DFT results

With r2SCAN, we obtain for BaPd3Sn [Imma] a states at the Fermi level per eV per atom of its element (Ba 5d) of 0.25, a states at the Fermi level per eV per atom of its element (Pd 4d) of 0.24, a states at the Fermi level per eV per atom of its element (Sn 5s) of 0.040 and a states at the Fermi level per eV per atom of its element (Sn 5p) of 0.75.